{"compound": "hexagonal SnNiLaH2", "space_group": "P63/mmc, no. 194", "method": "r²SCAN+rVV10", "magnetic moment per atom [Bohr magnetons per atom]": 0.00}
{"compound": "tetragonal In2MgNa", "space_group": "P4/nmm, no. 129", "method": "r2SCAN", "magnetic moment per atom [Bohr magnetons per atom]": 0.00}
{"compound": "monoclinic Zn3PICl2", "space_group": "Pm, no. 6", "method": "r²SCAN+rVV10", "magnetic moment per atom [Bohr magnetons per atom]": 0.00}
{"compound": "orthorhombic PtK2Se2", "space_group": "Immm, no. 71", "method": "r2SCAN", "magnetic moment per atom [Bohr magnetons per atom]": 0.00}
{"compound": "Nb2InC MAX phase", "space_group": "P63/mmc", "method": "r2SCAN", "magnetic moment per atom [Bohr magnetons per atom]": 0.00}
{"compound": "TaPdPt2", "space_group": "Pmmn", "method": "r2SCAN", "magnetic moment per atom [Bohr magnetons per atom]": 0.00}
{"compound": "CdI3", "space_group": "Pmmn", "method": "r²SCAN+rVV10", "magnetic moment per atom [Bohr magnetons per atom]": 0.00}
{"compound": "monoclinic Ta2NiSe5", "method": "r²SCAN+rVV10", "magnetic moment per atom [Bohr magnetons per atom]": 0.00}
{"compound": "cubic Pd2MgLu", "space_group": "Fm-3m, no. 225", "method": "r2SCAN", "magnetic moment per atom [Bohr magnetons per atom]": 0.00}
{"compound": "cubic SnZnPt", "space_group": "F-43m, no. 216", "method": "r²SCAN+rVV10", "magnetic moment per atom [Bohr magnetons per atom]": 0.00}
{"compound": "rhombohedral AlZnSbSe", "space_group": "R3m, no. 160", "method": "HSE06", "magnetic moment per atom [Bohr magnetons per atom]": 0.00}
{"compound": "monoclinic ordered GaI0.5Br0.5", "space_group": "Cm, no. 8", "method": "r²SCAN+D4", "magnetic moment per atom [Bohr magnetons per atom]": 0.00}
{"compound": "orthorhombic InCN2F", "space_group": "Pmmm, no. 47", "method": "HSE06", "magnetic moment per atom [Bohr magnetons per atom]": 0.00}
{"compound": "cubic Ru2Sr", "space_group": "Fd-3m, no. 227", "method": "r2SCAN", "magnetic moment per atom [Bohr magnetons per atom]": 0.75}
{"compound": "tetragonal BeCuPdMg", "space_group": "P4/nmm, no. 129", "method": "PBEsol", "magnetic moment per atom [Bohr magnetons per atom]": 0.00}
{"compound": "trigonal BeCaPH", "space_group": "P3m1, no. 156", "method": "HSE06", "magnetic moment per atom [Bohr magnetons per atom]": 0.00}
{"compound": "rhombohedral cupric sulfide (CuS)", "space_group": "R-3m, no. 166", "method": "r²SCAN+rVV10", "magnetic moment per atom [Bohr magnetons per atom]": 0.00}
{"compound": "tetragonal gold monochloride (AuCl)", "space_group": "P42/ncm, no. 138", "method": "r²SCAN+rVV10", "magnetic moment per atom [Bohr magnetons per atom]": 0.00}
{"compound": "orthorhombic AlRbSiTe4", "space_group": "Ama2, no. 40", "method": "r²SCAN+rVV10", "magnetic moment per atom [Bohr magnetons per atom]": 0.00}
{"compound": "rhombohedral AlFeLa2O6", "space_group": "R-3, no. 148", "method": "r²SCAN+U", "magnetic moment per atom [Bohr magnetons per atom]": 0.00}
{"compound": "cubic ScBiBa2O6", "space_group": "Fm-3m, no. 225", "method": "r2SCAN", "magnetic moment per atom [Bohr magnetons per atom]": 0.00}
{"compound": "MgC4O4", "space_group": "C2/m", "method": "r2SCAN", "magnetic moment per atom [Bohr magnetons per atom]": 0.00}
{"compound": "monoclinic RbS2", "space_group": "C2, no. 5", "method": "r²SCAN+rVV10", "magnetic moment per atom [Bohr magnetons per atom]": 0.00}
{"compound": "cubic PtRuYLu", "space_group": "F-43m, no. 216", "method": "r2SCAN", "magnetic moment per atom [Bohr magnetons per atom]": 0.00}
{"compound": "rhombohedral PtPd3Rb2O6", "space_group": "R-3m, no. 166", "method": "r2SCAN", "magnetic moment per atom [Bohr magnetons per atom]": 0.00}
{"compound": "trigonal HgAsO3", "space_group": "P-31m, no. 162", "method": "vdW-DF3-opt2", "magnetic moment per atom [Bohr magnetons per atom]": 0.00}
{"compound": "cubic ZnAuMn2", "space_group": "Fm-3m, no. 225", "method": "r2SCAN", "magnetic moment per atom [Bohr magnetons per atom]": 0.00}
{"compound": "hexagonal thorium monotelluride (ThTe)", "space_group": "P-6m2, no. 187", "method": "r2SCAN", "magnetic moment per atom [Bohr magnetons per atom]": 0.00}
{"compound": "rhombohedral NbGaCa2O6", "space_group": "R3, no. 146", "method": "r2SCAN", "magnetic moment per atom [Bohr magnetons per atom]": 0.00}
{"compound": "orthorhombic PbPd4Li3", "space_group": "Cmmm, no. 65", "method": "r2SCAN", "magnetic moment per atom [Bohr magnetons per atom]": 0.00}
{"compound": "triclinic V2AgO6", "space_group": "P-1, no. 2", "method": "r²SCAN+rVV10", "magnetic moment per atom [Bohr magnetons per atom]": 0.00}
{"compound": "hexagonal TlPd2", "space_group": "P63/mmc, no. 194", "method": "r2SCAN", "magnetic moment per atom [Bohr magnetons per atom]": 0.00}